MAX-phase Mn2GaC
functional: PBEsol+DMFT
largest local d moment surviving at long times in the paramagnet: 1.641 μ_B
maximum instantaneous local moment of a d shell: 2.451 μ_B
ratio of the quasiparticle effective mass to the band mass: 4.107

rhombohedral Co1 F6 Sn1 (No. 148)
functional: PBEsol+DMFT
largest local d moment surviving at long times in the paramagnet: 2.927 μ_B
maximum instantaneous local moment of a d shell: 2.940 μ_B

rhombohedral Rb1 Rh1 Se2 (No. 166)
functional: PBEsol+DMFT
largest local d moment surviving at long times in the paramagnet: 0.039 μ_B
maximum instantaneous local moment of a d shell: 1.168 μ_B

TaReMoP3 (Cm)
functional: PBEsol+DMFT
largest local d moment surviving at long times in the paramagnet: 0.051 μ_B
maximum instantaneous local moment of a d shell: 1.718 μ_B
ratio of the quasiparticle effective mass to the band mass: 1.030